* h-BN monolayer/NbSe2: r2SCAN+rVV10 unrelaxed work of separation 0.270 J/m², spacing 3.442 Å, work function of the contact 5.778 eV, change of vacuum level on adding the sheet -0.197 eV